First-principles data

r²SCAN molecular dynamics run on molybdenum (110) with 0.5 monolayer of adsorbed oxygen in threefold hollow sites, forming a (2×1) superstructure, one impact of a neutral 50 eV Ar atom, incident along the normal, aimed at a point 0.1 Å from the middle of the widest gap between the top atoms, on a line that passes 1.57 Å from Mo 0.1 Å below the top and 1.60 Å from Mo 0.1 Å below the top, slab at 0 K, depths below the host's highest atom, negative above it (remark: one trajectory, not a mean) finished: distance from the projectile to its nearest atom (at 28.3 fs) = 1.72 Å, distance from the projectile to its nearest atom (at 34.9 fs) = 1.68 Å, distance from the projectile to its nearest atom (at 39.4 fs) = 1.47 Å, distance from the projectile to its nearest atom (at 51.9 fs) = 2.24 Å, distance from the projectile to its nearest atom (at 76.1 fs) = 2.62 Å, distance from the projectile to its nearest atom (at 110 fs) = 3.00 Å
r²SCAN + T-matrix and Boltzmann transport run on GaInO₄Zn [R3m, rhombohedral], phosphorus-on-oxygen substitution, ordered model, (3 Ga + 1 Zn)-coordinated O site, charge -1, no free-carrier scattering, 1e20 defects/cm³ (remark: this method missed its lab check on dopants that give free carriers; the defect's scattering is probably a little low; the real, disordered material conducts heat much less well) finished: lattice thermal conductivity at 300 K (along c) = 13.3 W/(m K)
ωB97M-V/SMD//B3LYP-D4 run on fourth transition state in the aqueous cleavage of the Si-N bond of Si(NH2)2(OH)-NHSiH3 (a cluster model of silicon nitride) by acid hydrolysis with H3O⁺, 6 further explicit waters, etchant at 1 mol/L, associative path; at this point: 2 H transfers finished: Si-N Wiberg bond order (bond to the leaving group) = 0.77, intrinsic atomic orbital charge on the central Si = 1.77 e, intrinsic atomic orbital charge on the leaving N = -1.19 e
r2SCAN run on a-In-Ga-O (cation ratio In:Ga = 1:1), O atom (bonded to 3 In and 1 Ga; 3.15 Å from the defect) at an O vacancy holding two H (charge 0; as two H on metals; the missing O was bonded to 3 In and 1 Ga; nearest metals In at 1.9 Å, In at 2.1 Å, Ga at 2.4 Å, In at 2.5 Å and In at 3.9 Å) (remark: not checked against measurements; a learned potential made the glass; with the core hole its sign may differ) finished: initial-state O 1s binding-energy shift (relative to its element's mean in the defect-free film) = 0.31 eV, initial-state O 1s binding-energy shift (relative to the same atom without the defect) = -0.04 eV
ωB97M-V/SMD//B3LYP-D4 run on first transition structure for solution-phase (water) oxidation of the Si–Ge linkage of SiH₂(GeH₃)–GeH₃, a cluster model of SiGe, by HO₂⁻, 1 further explicit water, etchant at 1 mol/L, multistep oxidation; at this point: Si-O forms finished: Si-Ge Wiberg bond order (bond to the leaving group) = 0.98, intrinsic atomic orbital charge on the central Si = 0.34 e, intrinsic atomic orbital charge on the leaving Ge = 0.22 e, Si-O Wiberg bond order (forming bond) = 0.10
HSE06 run on GaN, tungsten-on-gallium substitution, charge +2, spin 1/2, about Cs symmetry, nucleus: W with 4 N at 1.91 to 1.94 Å, part of the defect and with the most spin (remark: transition-metal guests' couplings missed their lab check; much of the isotropic part may be the PAW potential's error; the PAW potential made test molecules' isotropic parts too large; the orbital term is left out, and may be large; the isotropic part lacks core polarization; in a test radical the isotropic part was over 25% off the all-electron value) finished: principal ¹⁸³W hyperfine value (smallest in size) = -63.8 MHz, principal ¹⁸³W hyperfine value (middle in size) = -135 MHz, principal ¹⁸³W hyperfine value (largest in size) = -162 MHz
r²SCAN + T-matrix and Boltzmann transport run on InP, nickel-on-indium substitution, charge -1, 2 unpaired electrons, no free-carrier scattering, 1e20 defects/cm³ (remark: this method missed its lab check on dopants that give free carriers; leaves out scattering by the defect's spin or reorientation) finished: lattice thermal conductivity at 300 K (with only the defect's mass change) = 42.4 W/(m K)
r2SCAN run on quartz (O₂Si) [P3₂21, trigonal], complex of an aluminum-on-silicon substitution and the lithium interstitial, charge 0 (remark: such values missed their lab check) finished: initial-state Si 2p binding-energy shift from the perfect crystal (mean over 2 atoms 3.7 Å from the defect's centre) = -0.59 eV, initial-state Si 2p binding-energy shift from the perfect crystal (one atom 3.9 Å from the defect's centre) = 0.58 eV, initial-state Si 2p binding-energy shift from the perfect crystal (one atom 4.0 Å from the defect's centre) = 0.34 eV
r²SCAN molecular dynamics run on initially clean asymmetric-dimer Ge(100)-p(2×2) with Cl added to a coverage of 12.5 × 10¹⁴ atoms/cm², recoil ejection of Cl from the surface, kick along the outward normal to the Cl atom, which has 1 Cl-Ge bond to the surface and is outermost, 1.28 nm² cell at 0 K, one trajectory after a recoil of 4.793 eV finished: kinetic energy of the Cl along the normal (at 10.25 fs) = 4.13 eV, kinetic energy of the Cl along the normal (at 22.34 fs) = 2.98 eV, kinetic energy of the Cl along the normal (at 36.59 fs) = 1.98 eV, kinetic energy of the Cl along the normal (at 53.71 fs) = 1.27 eV, kinetic energy of the Cl along the normal (at 73.73 fs) = 0.89 eV, kinetic energy of the Cl along the normal (at 100.05 fs) = 0.69 eV
PBEsol ΔSCF on r²SCAN geometries run on AlN, complex of a boron-on-aluminum substitution and a hafnium-on-aluminum substitution, charge -1, atom: N with 1 B at 1.67 Å, 2 Al at 1.89 Å and 1 Hf at 2.07 Å, 1.7 Å from the defect (remark: such values missed their lab check; the ground state's spin is unsure) finished: core-level N 1s binding-energy shift (relative to the perfect crystal) = -0.41 eV
rev-vdW-DF2 run on atomic S on the Ni-terminated δ-Ni2Si(100) surface, axes b < a < c, 1.9 S atoms/nm², most stable site finished: height of S above the clean surface's top atoms = 1.26 Å, distance from S to the nearest Ni = 2.17 Å, distance from S to the nearest Si = 2.34 Å, Bader charge of S = -0.63 e
r²SCAN+rVV10 run on unsupported 8-cation-layer Hf₀.₅Zr₀.₅O₂ (110) slab cleaved from the monoclinic P21/c phase, Hf and Zr in alternate planes, with 1 HF taken up on each face per 38 Å² cell (remark: not checked against measurements; sensitive to the arrangement of H) finished: change from the bulk in the spacing between cation layers 1 and 2 (counted from the face with the higher vacuum level) = -8.0 %, change from the bulk in the spacing between cation layers 2 and 3 (counted from the face with the higher vacuum level) = 3.5 %, change from the bulk in the spacing between cation layers 3 and 4 (counted from the face with the higher vacuum level) = -2.1 %, change from the bulk in the spacing between cation layers 4 and 5 (counted from the face with the higher vacuum level) = 1.4 %, change from the bulk in the spacing between cation layers 5 and 6 (counted from the face with the higher vacuum level) = -2.1 %, change from the bulk in the spacing between cation layers 6 and 7 (counted from the face with the higher vacuum level) = 3.3 %